Compound	System	Functional	Remark	Result
clean (100) surface of TiN	reaction [C8H17O3P]H* + MoO2Cl2 → [C8H17O3P]MoOCl2(OH)* at a full inhibitor layer of octylphosphonic acid (bound by OctPO3H2 → PC8H18O3* + ½ H2; 5.0 per nm²), less one molecule per cell,, 1.78 nm² supercell	r²SCAN+rVV10	its electronic state is in doubt	shorter of the two reacting H-O distances at the TS 1.11 angstrom; TS H···O distance, longer reacting contact 1.38 angstrom; reacting Mo-O distance at the transition state 2.18 angstrom
amorphous HfO2 with 6.7 OH per nm², carrying the product of O-H* + Ru(C6H6)(chd) → O-Ru(C6H6)(chd·H)*	reaction Ru(C6H6)(chd·H)* + H2 → RuH(C6H6)(chd·H)* + H* (with that H on an atom that held the fragment), 1.19 nm² cell	r²SCAN+rVV10	one patch of a glass that a learned potential made	newly formed H-O bond length in the product 0.97 angstrom; newly formed Ru-H bond length in the product 1.63 angstrom
a-SiO₂ (4.1 OH/nm²)	reaction O-[C5H10F3Si]* + MoCl5 → O-MoCl4* + [C5H10F3Si]Cl at a full inhibitor layer of (dimethylamino)dimethyl(3,3,3-trifluoropropyl)silane (bound by SiMe2(C2H4CF3)(NMe2) + H* → SiC5H10F3* + C2H7N; 2.1 per nm²), less one molecule per cell,, 1.45 nm² supercell	HSE06-D3(BJ)//r²SCAN+rVV10	not checked against measurements; one patch of a glass that a learned potential made; the slab has a lower form	E_TS relative to the separated reactants 1.46 eV; activation barrier from the adsorbed state 2.42 eV; reaction energy with the products still adsorbed, referenced to the separated reactants 0.23 eV; overall reaction energy, separated reactants to separated products -0.12 eV
bare W(110)	reaction Hf(MeCp)2Me(OMe) → C14H19HfO* + H* (by C-H scission; Hf(MeCp)2Me(OMe) = methoxo(methyl)bis(methylcyclopentadienyl)hafnium) at a full inhibitor layer of aniline (bound by aniline → C6H6N* + ½ H2; 2.7 per nm²), 1.48 nm² cell, gas at 10 Pa	transition-state theory on optB88-vdW//r²SCAN+rVV10	not checked against measurements; with estimated vibrations	Arrhenius activation energy at 250 °C, relative to the adsorbed state 0.88 eV; log10[k(250 °C)/s⁻¹] for the adsorbed precursor state reacting 2.2; log10 of the reverse rate constant in s⁻¹ at 250 °C 4.6; log10 of the reaction probability at 250 °C -6.2